1. Fe5O8, (110)-oriented slab, about 10 Å thick, with S for the outermost O: PBEsol magnetization M 1.08 Bohr magnetons per atom
2. ordered CdS0.875Se0.125 [P3m1], neutral point defect Se_S (site 1 of 7), 48-atom cell: r2SCAN avg. 1NN radial relaxation around the defect (+ outward, − inward) 0.087 Å, largest displacement magnitude among host-lattice atoms 0.093 Å
3. YPt2Ge2 [P4/nmm], neutral Pt vacancy (4-fold site), 30-atom cell, from the pure elements: r2SCAN (remark: doubtful: it includes the strain energy of another functional's geometry) defect formation enthalpy ΔHf 1.16 eV
4. Ta2NbW3 [C2/m]: rMS-RPBEl density of states N(E) averaged over approximately EF ± 0.4 eV 0.717 states/eV per atom
5. Rb2Na4AsP [Pmm2]: HSE12s (remark: doubtful) harmonic mean of the directional hole effective masses 1.118 m0
6. rock-salt tin(II) telluride, point defect Pt_Sn, 1 in 16: LDA (remark: doubtful: it includes the strain energy of another functional's geometry) substitutional energy 1.65 eV
7. Ti3Pt2NiAl3 [P-62m]: PET-OMat-S (machine-learned potential) single-crystal elastic constant C44 96.80 GPa, highest Gamma-point phonon wavenumber of the calculated cell 329.9 1/cm, isotropic Poisson ratio (VRH) 0.316, polycrystalline P-wave velocity 5.309 km/s, shear sound speed (polycrystalline) 2.752 km/s, θD^el 369.1 K
8. YZnSbO [P4/nmm], (100) surface, 8.1 Å film: HSE06 valence band maximum below the vacuum level 3.32 eV